DFT results

| formula | space group | theory | transparency bandwidth above the lowest plasmon energy [eV] | hyperbolic bandwidth [eV] | C* value in CIELAB colour space | CIE L* | colour coordinate a* | CIELAB yellow-blue coordinate b* |
|---|---|---|---|---|---|---|---|---|
| Y2IrI2 | P-3m1 | r²SCAN+rVV10 | 0.00 | 0.19 | 7 | 62 | -6 | 2 |
| LiYSe | R-3m | r²SCAN | 0.32 | 0.14 | 4 | 64 | 1 | 4 |
| AlB2-type BaGa2 | - | r²SCAN+rVV10 | 0.00 | 0.00 | 20 | 61 | 7 | -18 |
| hexagonal CsNb3S6 | P-62m, No. 189 | r²SCAN | 1.24 | 0.57 | 10 | 58 | 0.00 | -10 |
| LiCaAg | Pnma | r²SCAN | 0.00 | 0.00 | 10 | 92 | -2 | 9 |
| orthorhombic ZrI2Cl | Cmcm, No. 63 | r²SCAN+rVV10 | 1.43 | 1.40 | 10 | 44 | 1 | -10 |
| rhombohedral AgHg2SbF6 | R-3, No. 148 | r²SCAN+rVV10 | 0.31 | 1.86 | 3 | 74 | 2 | 3 |
| cubic double perovskite Ba2MgReO6 | - | r²SCAN | 2.06 | 0.00 | 9 | 45 | 0.00 | -9 |
| cubic MgPdAs | F-43m, No. 216 | r²SCAN | 0.00 | 0.00 | 44 | 55 | 44 | 4 |
| orthorhombic LiSc2O3 | Cmmm, No. 65 | r²SCAN | 3.48 | 0.00 | 56 | 72 | -4 | 56 |
| orthorhombic AgS2 | Pnnm, No. 58 | r²SCAN | 0.00 | 0.00 | 45 | 47 | 40 | 20 |
| orthorhombic MoI2F6 | Cmmm, No. 65 | r²SCAN | 1.26 | 2.81 | 1 | 65 | 1 | 0.00 |
| rhombohedral HgScO2 | R-3m, No. 166 | r²SCAN+rVV10 | 0.93 | 0.17 | 10 | 51 | -9 | -6 |
| orthorhombic CaIn2Te3 | Immm, No. 71 | r²SCAN+rVV10 | 0.06 | 0.21 | 2 | 70 | -2 | 0.00 |
| tetragonal BaAcTe2F3 | P4mm, No. 99 | r²SCAN+rVV10 | 0.66 | 2.70 | 12 | 85 | -3 | 11 |
| orthorhombic Sc3OsC4 | Immm, No. 71 | r²SCAN | 0.00 | 0.34 | 3 | 73 | 1 | 2 |